Computed values

At the r2SCAN-L level, PtCaSi (space group Pnma) shows a DOS within ~0.4 eV of EF of 0.441 states/eV per atom.
According to GGA-PBEsol, Ti2Co3Ge (space group P63/mmc) has a DOS within ~0.4 eV of EF of 1.157 states/eV per atom.
According to HSE, a P-on-Al substitution (P(Al)) in copper(II) aluminate (space group I4₁/amd) (1 of 8 replaced) has a DOS within ~0.4 eV of EF of 0.125 states/eV per atom, an electron spin polarization in an energy window around EF of -100 %, a total spin moment ms of the cell of 2 μ_B and a maximum spin magnetic moment on a single atom of 0.479 μ_B.
At the r2SCAN+rVV10 level, a Cu-on-Ir substitution (Cu(Ir)) in D019 Ir₃Mo (1 of 18 replaced) shows a DOS within ~0.4 eV of EF of 0.620 states/eV per atom.